Simulation summary

Ir-site Bi in Ir2RhTe6 (space group C2/m) (1 of 12 replaced) was studied in HSE06 hybrid DFT, where its DOS within ~0.4 eV of EF equals 0.250 states/eV per atom.
the (11-20) Nb4V2Mo3 surface (space group P-3m1) (film 6.7 angstroms in thickness) was studied in DFT (PBEsol), where its calculated band gap equals 0.00 eV.